Compound  Space group  Case  Method  Lattice thermal conductivity along c at 300 K by the Boltzmann equation in r2SCAN [W/(m K)]
Cu4TiTe4  I-42m  temperature: 300  DFT (r2SCAN)  3.30
body-centered orthorhombic BeH<sub>2</sub>  -  temperature: 300  DFT (r2SCAN)  18.69